Computed values

Task: estimate the PBE result for LuNi5 in P6/mmm (+2% uniaxial deformation along [1-100]).
Answer: average Poisson strain -0.541 %

Task: estimate the PBEsol result for Ru3Co6Cu5 in P3m1 (-1% uniaxial deformation along [0001]).
Answer: average Poisson strain 0.237 %

Q: What does r2SCAN give for SnSi4Ge5 in I-4 (+1% uniaxial strain along [001])?
A: The average Poisson strain is -0.261 %.

Task: estimate the PBE result for NaMgAs in P4/nmm (+1.5% uniaxial deformation along [001]).
Answer: average Poisson strain -0.329 %

Q: What does PBEsol give for ScAl3C3 in P63/mmc (-1% uniaxial strain along [0001])?
A: The average Poisson strain is 0.152 %.

Q: What does PBE give for YCuCoP2 in I-4m2 (-1.5% uniaxial deformation along [001])?
A: The average Poisson strain is 0.480 %.

Task: estimate the rev-vdW-DF2 result for GeBiSb3Te7 in P3m1 (-0.8% uniaxial deformation along [1-100]).
Answer: average Poisson strain 0.250 %

Task: estimate the PBE result for TiWCP in P-6m2 (+0.5% uniaxial deformation along [0001]).
Answer: average Poisson strain -0.178 %

Task: estimate the rev-vdW-DF2 result for WMo3SeTe7 in P3m1 (+3% uniaxial deformation along [11-20]).
Answer: average Poisson strain -0.651 %

Q: What does r2SCAN give for ZrSi3O8 in P3 (-0.8% uniaxial deformation along [0001])?
A: The average Poisson strain is 0.188 %.

Q: What does PBEsol give for hexagonal divanadium nitride (-0.5% uniaxial deformation along [11-20])?
A: The average Poisson strain is 0.143 %.

Task: estimate the PBE result for alpha-lithium aluminium oxide in R-3m (-1.5% uniaxial deformation along [0001]).
Answer: average Poisson strain 0.097 %

Task: estimate the PBEsol result for CdHgAsBr in R3m (-2.4% uniaxial strain along [0001]).
Answer: average Poisson strain 0.518 %

Task: estimate the PBE result for Hf2ZrBC2 in P3m1 (-1% uniaxial strain along [0001]).
Answer: average Poisson strain 0.247 %

Q: What does PBE give for CoPt2Ni2Si4 in P3m1 (+0.5% uniaxial deformation along [0001])?
A: The average Poisson strain is -0.098 %.

Task: estimate the PBEsol result for CoNi3 in I4/mmm (+3% uniaxial deformation along [001]).
Answer: average Poisson strain -0.989 %

Task: estimate the r2SCAN result for Pb2TiRuO6 in I4/m (-0.8% uniaxial deformation along [001]).
Answer: average Poisson strain 0.274 %

Q: What does PBEsol give for MgCu2SnTe4 in I-4 (-1% uniaxial strain along [001])?
A: The average Poisson strain is 0.395 %.

Task: estimate the r2SCAN result for Hf4TiC2N3 in R3m (+0.75% uniaxial deformation along [0001]).
Answer: average Poisson strain -0.152 %

Q: What does PBE give for tetragonal PbTiO3 in P4mm (-0.75% uniaxial strain along [110])?
A: The average Poisson strain is 0.385 %.

Task: estimate the PBEsol result for LiMg2 in P-3m1 (+2.25% uniaxial deformation along [11-20]).
Answer: average Poisson strain -0.958 %

Task: estimate the PBEsol result for YSc4N5 in R-3m (-1% uniaxial deformation along [0001]).
Answer: average Poisson strain 0.201 %

Task: estimate the PBEsol result for InGa2AlO6 in R3 (+1.5% uniaxial deformation along [0001]).
Answer: average Poisson strain -0.316 %

Q: What does r2SCAN give for Zr3TiZn8 in R3m (+1.5% uniaxial deformation along [0001])?
A: The average Poisson strain is -0.406 %.